compound  space group  system  method  remark  result
the gas-phase dissociation SbMe2(NCO)⁻ → SbMe2 + NCO⁻  -  -  ωB97M-V//ωB97X-D3(BJ)  not checked against measurements  dissociation energy at 0 K 0.55 eV
gas-phase dissociative electron attachment e⁻ + CMe4 → tBu⁻ + CH3  -  parent molecule: neopentane  B2GP-PLYP-D3(BJ)//ωB97X-D3(BJ)  not checked against measurements  thermochemical threshold energy at 0 K 3.70 eV
Nb4N3  I4/mmm, #139  vacancy-mediated W diffusion, substituting for Nb, as a complex with a vacant Nb site  RPBE on r2SCAN geometries  not checked against measurements  solute-vacancy binding energy (positive if they attract) 0.12 eV
Pbcn-phase Hf0.5Zr0.5O2 with C substituting 6.25% of the cations  -  fully relaxed, single Hf15Zr15C2O64 SQS  HSE06 on r2SCAN+rVV10 geometries  not checked against measurements  energy relative to the polar Pca21 phase 82.2 meV per formula unit
amorphous In-Zn-O with In:Zn = 1:3  -  H atom (neighbours Zn at 1.63 Å (which has 4 O), Zn at 1.80 Å (3 O), Zn at 1.83 Å (4 O); nearest O at 2.44 and 2.47 Å) at interstitial H (charge -1; as H on metal; nearest metals Zn at 1.6 Å, Zn at 1.8 Å, Zn at 1.8 Å, Zn at 2.5 Å and Zn at 3.3 Å)  HSE06 on r2SCAN geometries  such values missed their lab check, which had only other elements; a learned potential made the glass; usually not the lowest form at this charge  quadrupole coupling C_Q of ²H -0.050 MHz; field-gradient asymmetry η 0.35
CHNH2* → CHNH* + H* on Rh(111)  -  -  harmonic transition-state theory on optB88-vdW//rev-vdW-DF2  the same calculation in rev-vdW-DF2 missed its lab check on barriers  log10 of the forward rate constant in s⁻¹ (200 °C) 4.7; log10 of the forward rate constant in s⁻¹ (300 °C) 6.2; log10 of the forward rate constant in s⁻¹ (400 °C) 7.4; log10 of the backward rate constant in s⁻¹ (300 °C, per site at unit coverages) 4.5
bare Cu(111) surface  -  reaction [C4H9S]* + Hf(NEtMe)4 → NEtMe* + [C4H9S]Hf(NEtMe)3* (Hf(NEtMe)4 = tetrakis(ethylmethylamido)hafnium) at a full inhibitor layer of butanethiol (bound by BuSH → C4H9S* + ½ H2; 6.1 per nm²), lateral cell area 1.48 nm², under 10 Pa of gas  transition-state theory on r2SCAN+rVV10  not checked against measurements; a higher saddle may lie on the way; a surface atom is drawn up, over an unknown barrier; an inhibitor lifts off the surface, over an unknown barrier; from a constrained structure, not a true saddle; with estimated vibrations  log10 of the prefactor of the reaction from the adsorbed state in s⁻¹ (250 °C) 12.4; log10 of the rate constant of the reaction from the adsorbed state in s⁻¹ (250 °C) -13.0
gas-phase electron-impact dissociative ionization PbH2 + e⁻ → H⁺ + PbH + 2e⁻  -  -  PBE0-D3(BJ)//ωB97X-D3(BJ)  not checked against measurements  thermochemical threshold energy at 0 K 15.73 eV